| Formula | Space group | Case | Functional | Remark | Result |
|---|---|---|---|---|---|
| Fe-Zn compound Fe5Zn | Cmmm | - | MACE-MPA-0 (machine-learned potential) | without LO-TO splitting | highest zone-center phonon frequency 275 cm⁻¹ |
| tin sulfide (SnS2) | Fd-3m | pressurized to 3 GPa | r²SCAN | - | volume 22.3 Å³ per atom |